* RhCo5Ni2 in Pmmn: PBEsol+DMFT largest lasting moment of a d shell in the paramagnet 0.890 μB, largest instantaneous moment of a d shell 1.654 μB, mass enhancement of the quasiparticles 2.208
* BaCa₂Mg₂In₂ in R3̄m, rhombohedral, Sn_In, 1 out of 8: r2SCAN substitution energy -0.71 eV
* In₈P₅As₃ in Cm, monoclinic, Fe_In (site 5 of 6), 1 out of 16: HSE06 (remark: doubtful) calculated widest gap near the Fermi level 0.620 eV
* CoSi₄ in P3₁21, trigonal, neutral v_Co, supercell size: 30 atoms, chemical potential limit: Si-rich: r2SCAN formation energy 2.92 eV
* K₃PtH₅ in P4/mbm, tetragonal, Li_Pt, 1 out of 4: r2SCAN substitution energy 3.55 eV
* LaPtGa₃ in I4mm, tetragonal, (100) surface plane, 8.7 Å thick film: PBEsol surface energy 1.25 J/m²
* LaNi₃GaB in P3̄1m, trigonal, neutral Ga_B, 36-atom host supercell: r2SCAN mean outward shift of the defect site's first shell of neighbours 0.239 Å, largest shift of a host atom 0.242 Å
* BaMgAsF in P4/nmm, tetragonal: HISS calculated widest gap near the Fermi level 2.457 eV, calculated gap between filled and empty levels 2.457 eV
* InGaAsSb in P1, neutral As-on-Ga antisite (next to 3 As and 1 Sb), 32-atom cell, from the pure elements: r2SCAN formation energy 1.66 eV
* MgIr₂Sn₂ in P2/c, monoclinic, Sb_Sn (4-fold site), 1 out of 12: r2SCAN substitution energy 0.16 eV
* Sc₄FeZn₃ in P4/mmm, tetragonal: MACE-MPA-0 (machine-learned potential) (remark: without LO-TO splitting) highest zone-center phonon frequency 244 cm⁻¹
* CsRb₂Au₃As₂ in R3̄m, rhombohedral, neutral v_Cs, 32-atom cell, μi = μi(pure element): MACE-MPA-0 (machine-learned potential) formation energy 0.95 eV
* HfO₂ in C2/m, monoclinic, (010) surface plane, 11.8 Å thick film: TM (remark: doubtful: it includes the strain energy of another functional's geometry) surface energy 1.68 J/m²
* NiAu2CuSn2 in Immm, (010) surface, 8.3 Å film: SCAN+rVV10 (remark: doubtful) density of states within about 0.2 eV of the Fermi level 0.437 states/eV per atom
* Au₃InSbBi in P2₁/m, monoclinic: vdW-DF-cx density of states within about 0.4 eV of the Fermi level 0.429 states/eV per atom
* MnFeB3 in Cmcm: MACE-MPA-0 (machine-learned potential) formation energy -0.36 eV per atom
* Nb₄W₃Mo₂ in P3̄m1, trigonal, (101̄0) surface plane, 7.8 Å thick film: PBEsol work function 4.04 eV
* Mg₂ScAu₄Al in R3̄m, rhombohedral: r²SCAN+SOC density of states within about 0.4 eV of the Fermi level 0.344 states/eV per atom
* Ta₄RhSn in I422, tetragonal: HSEsol+SOC calculated band gap 0.00 eV
* Ag₂AlGaSSe₃ in P1, triclinic: LDA mean electron effective mass 0.11 electron masses
* Co₇Ni₂ in P3̄1m, trigonal, (101̄0) surface plane, 11.0 Å thick film: r2SCAN work function 4.52 eV
* TaWN in P31m, C substituting for N (site 2 of 2), 1 in 9: r2SCAN density of states within about 0.4 eV of the Fermi level 0.456 states/eV per atom
* CdBi₂ in I4₁22, tetragonal, In_Cd, 1 out of 8: r2SCAN lattice constant a 8.927 Å, lattice constant c 5.322 Å, mean distance from the doped site to its 4 nearest neighbours 3.051 Å, change in volume per atom 0.980 %
* Nb₂CrFe₃ in P6₃/mmc, hexagonal, Sc_Nb, 1 out of 12: r2SCAN (remark: doubtful) density of states within about 0.4 eV of the Fermi level 0.951 states/eV per atom, spin polarisation near the Fermi level 0.00 %, net spin moment of the cell 32.34 μB, largest spin moment on one atom 2.499 μB
* Bi2IBr5 in P1: PBEsol+D3 mean electron effective mass 0.65 electron masses
* Co₆Ni₄ZnSi₁₉ in C2, monoclinic: r2SCAN density of states within about 0.4 eV of the Fermi level 0.260 states/eV per atom
* CdHg₂ZnTe₄ in P4̄2m, tetragonal: r²SCAN+D4 calculated widest gap near the Fermi level 0.419 eV, calculated gap between filled and empty levels 0.419 eV
* Ru₃CoRh₂Al₆ in Cmmm, orthorhombic: HSE06 density of states within about 0.4 eV of the Fermi level 0.283 states/eV per atom, energy of mixing from RuCoAl2 and RuRhAl2 in the P4/mmm structure 4.986 meV/atom
* ZrTiW₂Si₈ in C222, orthorhombic, neutral v_Si (next to 5 Si, 2 Ti, 2 W and 1 Zr), 24-atom cell, μi = μi(pure element): WC (remark: doubtful: it includes the strain energy of another functional's geometry) formation energy 1.90 eV
* Mg4RhGa in I4/mcm, neutral Mg vacancy, 24-atom cell: mBEEF density of states within about 0.4 eV of the Fermi level 0.397 states/eV per atom
* Cd₅ZnS₅Te in P3m1, trigonal, In_Cd (site 1 of 5), 1 out of 20: SCAN+rVV10 (remark: doubtful: it includes the strain energy of another functional's geometry) substitution energy 1.00 eV
* FePt₃ in I4/mmm, tetragonal, neutral v_Fe, 32-atom host supercell: PBEsol+DMFT largest lasting moment of a d shell in the paramagnet 2.845 μB, largest instantaneous moment of a d shell 3.002 μB